First-principles data

| Crystal | Case | Theory | Remark | Result |
|---|---|---|---|---|
| B atom adsorbed on Mo(321) at a B precoverage of 23.4 nm⁻² | in-plane cell area 1.11 nm² | r2SCAN+rVV10//rev-vdW-DF2 | the same calculation in rev-vdW-DF2 missed its lab check on clean surfaces; the layer has a lower arrangement that the search missed | formation energy (against BH3(g) and H2(g)) -0.88 eV; change in adsorption energy from the clean surface (positive if weaker) 0.55 eV |
| Rh(cyclo[C(CHCH3)CHCHCHCH])(chd) adsorbed on Rh(211) | chd: 1,3-cyclohexadiene | r2SCAN+rVV10//rev-vdW-DF2 | the same calculation in rev-vdW-DF2 missed its lab check; some starts fell apart, so it may be short-lived; the slab's lower magnetic state isn't used | formation energy (against Rh(s), CH4(g) and H2(g)) 10.35 eV |
| Ru(CH3C(CH)C(CH2)CH3) fragment adsorbed on the (0001) surface of ruthenium | - | rev-vdW-DF2 | this method missed its lab check | formation energy (against Ru(s), CH4(g) and H2(g)) 5.16 eV |
| interstitial O in amorphous InGaZnO4 of low density (4.75 g/cm³) | at a site where it rests at charge 0 as a peroxide ion, with O bonded to Ga at 1.91 Å, In at 2.21 Å, and O bonded to Zn at 2.06 Å, In at 2.22 Å, Fermi level at the conduction band minimum, against ½O2 | DFT-HSE06 | a learned potential made the glass; not checked against measurements, and a related check on crystals missed; one site in one model | formation energy (charge 0) 0.83 eV; formation energy (charge -2) -1.38 eV |
| CCHCO adsorbed on Ir(111) with a precoverage of 4.8 CH3C nm⁻² | in-plane cell area 1.03 nm² | r2SCAN+rVV10//rev-vdW-DF2 | the same calculation in rev-vdW-DF2 missed its lab check on clean surfaces | formation energy (against CH4(g), H2O(g) and H2(g)) 4.12 eV; change in adsorption energy from the clean surface (positive if weaker) 0.26 eV |